DFT results

crystal  space group  case  method  remark  result
α-Al₂O₃  R3̄c, no. 167  W interstitial defect (Wᵢ), net spin moment: 0 μB for charge 0, 1 μB for charge -1  r2SCAN  a lower electronic state was found; one charge is never the lowest (negative U); one vibration describes it poorly; from an extrapolated curve; such barriers missed their lab check, and real ones can be far lower  ΔE_b for electron capture, q = 0 (classical, from potential energy curves along the configuration coordinate) 0.82 eV; Marcus activation energy for electron capture by the defect in charge state 0 0.41 eV; Marcus barrier for hole capture in charge state -1 1.35 eV
HfZrO4  Pc  Mg on Hf's site next to interstitial H, net spin 0 μB at charge +1 and 1 μB at charge 0  r2SCAN  one charge is never the lowest (negative U); one vibration describes it poorly; the host also self-traps holes; such barriers missed their lab check, and real ones can be far lower  classical hole-capture energy barrier from the crossing of the configuration-coordinate curves, initial charge 0 0.61 eV
β-Ga2O3  C2/m  Li on Ga's site next to a vacancy of O, on the Ga site with 4 O neighbours at a mean 1.84 Å and the O site with 3 Ga neighbours at a mean 1.91 Å, net spin 2 μB at charge +2 and 1 μB at charge +1  HSE06  the carrier changes its orbital on the way; the host also self-traps holes; from an extrapolated curve; such barriers missed their lab check, and real ones can be far lower  classical hole-capture energy barrier from the crossing of the configuration-coordinate curves, initial charge +1 0.07 eV; Marcus barrier for hole capture in charge state +1 0.07 eV
4H-SiC  P6₃mc, no. 186  Al at the C position (AlC), C(k) site, total magnetization 2 μ_B (q = +3) and 1 μ_B (q = +2)  DD-r²SCAN  the spin is unsure; the same atoms are lower as another defect; such barriers missed their lab check, and real ones can be far lower  classical hole-capture energy barrier from the crossing of the configuration-coordinate curves, initial charge +2 0.08 eV; Marcus barrier for hole capture in charge state +2 0.06 eV
bixbyite In₂O₃  Ia3̄, no. 206  H interstitial defect complexed with a F interstitial defect (Hᵢ–Fᵢ), net spin moment: 1 μB for charge +1, 0 μB for charge 0  HISS  such barriers missed their lab check, and real ones can be far lower  ΔE_b for electron capture, q = +1 (classical, from potential energy curves along the configuration coordinate) 0.40 eV
rutile TiO₂  -  Os at the Ti position (OsTi), net spin moment: 3 μB for charge +1, 2 μB for charge 0  DD-r²SCAN  the carrier changes its orbital on the way; depends on the cell's size; the host also self-traps holes; such barriers missed their lab check, and real ones can be far lower  classical hole-capture energy barrier from the crossing of the configuration-coordinate curves, initial charge 0 0.61 eV; Marcus barrier for hole capture in charge state 0 0.68 eV